Calculated properties

Q: What does HSEsol give for In substituting for Si (site 4 of 5) in Si5CGe4 in Cm (1 in 20)?
A: The density of electronic states g(E) within roughly 0.4 eV on either side of the Fermi level is 0.094 states/eV per atom.

Task: estimate the MS1 result for Se substituting for Te (site 1 of 2) in Sc4SiTe3 in I4/mmm (1 in 15).
Answer: density of electronic states g(E) within roughly 0.4 eV on either side of the Fermi level 0.434 states/eV per atom

Q: What does optB88-vdW give for I substituting for Se in Ba4BiSe2 in I41/amd (1 in 8)?
A: The density of electronic states g(E) within roughly 0.4 eV on either side of the Fermi level is 0.704 states/eV per atom.

Q: What does MS-B86bl give for a neutral Ag-site vacancy in cubic Sc2PdAg in Fm-3m (simulation box of 32 atoms)?
A: The density of electronic states g(E) within roughly 0.4 eV on either side of the Fermi level is 0.739 states/eV per atom.